crystal & symmetry & system & theory & remark & result \\
\hline
ordered Hf0.5Zr0.5O2 & Pc & Ti-H pair (Ti_Hf–H_i), polar orthorhombic phase, Hf and Zr in alternate (001) planes, charge 0, spin 1/2, about C1 symmetry, nucleus: Zr with 7 O at 2.04 to 2.26 Å, 3.33 Å from the atom with the most spin & r²SCAN on HSE06 geometries & - & Voronoi spin population of the atom 0.006 electrons \\
zinc-blende GaP & F-43m & Cr migration by the interstitial mechanism, path: the lowest for long-range travel, charge +1 & PBEsol & not checked against measurements & migration energy ΔEm 0.78 eV; migration volume (positive if pressure raises the barrier) 6.0 Å^3; slope of migration energy vs. tensile biaxial strain in the (001) plane -35 meV/%; min. dE_m/dε over orientations (uniaxial stress ∥ [110], tensile ε > 0) -28 meV/%; largest (most positive) strain coefficient of the migration energy among orientations, under uniaxial tension along [110] -6 meV/% \\
SiIOCH(CH3)2(ads) → SiOCH(CH3)2(ads) + I(ads) on C54-TiSi2(131) (Si/Ti termination, a < b < c) & - & - & harmonic transition-state theory on RPBE//rev-vdW-DF2 & - & log10(k1/s⁻¹), forward step, T = 200 °C 12.3; log10(k1/s⁻¹), forward step, T = 300 °C 12.3; log10(k1/s⁻¹), forward step, T = 400 °C 12.3; log10 of the reverse rate coefficient in s⁻¹ per surface site at 300 °C, for unit coverages of the reacting species 8.5 \\
Pt(111) (clean surface) & - & surface Pt atom (bonded to H and 9 Pt; level with the adsorbate-free surface's top heavy atom; one of 4 alike) beside the adsorbed product of the step H2 → H* + H* (H2 dissociates at a bond to H), coverage 0.94 per nm² & r²SCAN on r²SCAN+rVV10 geometries & the program warned about the relaxation's electronic state; the product may have lower forms & initial-state Bader charge of Pt (no core hole) -0.03 e; Bader charge on Pt in the core-hole state, including the charge of the hole 0.03 e \\